Calculated properties

gas-phase dissociative electron attachment e⁻ + Ge(hmds) → Ge⁻ + hmds, hmds: bis(trimethylsilyl)amido / PBE0-D3(BJ)//ωB97X-D3(BJ) (remark: not checked against measurements) / thermodynamic threshold energy at 0 K 2.42 eV
gas-phase dissociative ionization e⁻ + HfBr(NMe2) → HfBr + NMe2⁺ + 2 e⁻ / CCSD(T)//ωB97X-D3(BJ) (remark: not checked against measurements; the spin-orbit correction may lower a closed shell slightly too much; a ground state's spin is unsure; the ion is taken intact, though it has a lower isomer) / thermodynamic threshold energy at 0 K 13.15 eV
gas-phase electron-impact dissociative ionization e + HfCl₂(NH₃) → HfCl(NH₃)⁺ + Cl + 2e / B2GP-PLYP-D3(BJ)//ωB97X-D3(BJ) (remark: not checked against measurements) / thermodynamic threshold energy at 0 K 10.77 eV
gas-phase ion-pair formation e⁻ + InMe2(NH3) → InMe(NH3)⁺ + CH3⁻ + e⁻ / CCSD(T)//ωB97X-D3(BJ) (remark: not checked against measurements) / thermodynamic threshold energy at 0 K 7.82 eV